First-principles data

DFT-r2SCAN predicts that Sn₂GaPt₂RhY₃ [#38] has a CIELAB lightness L* of 75, an a* of -3, a CIELAB yellow-blue coordinate b* of 1 and a C* (CIELAB color) of 3.

DFT-r2SCAN predicts that K2Mo2O7 [P-1] has a ratio of bulk modulus to shear modulus of 2.07, a P-wave velocity V_P of 3.85 km/s, a transverse acoustic velocity of 2.08 km/s, a Debye sound velocity v_D of 2.33 km/s, a Debye temp. of 275 K and a κ_min of 0.70 W/m·K.